Calculated properties

BaAgBi in P6_3/mmc, hexagonal by HSE12 => calculated occupied-unoccupied gap 0.149 eV
ZnSnPSb in I2_12_12_1, orthorhombic, phosphorus-site carbon, 1 in 8 by r2SCAN => calculated occupied-unoccupied gap 0.000 eV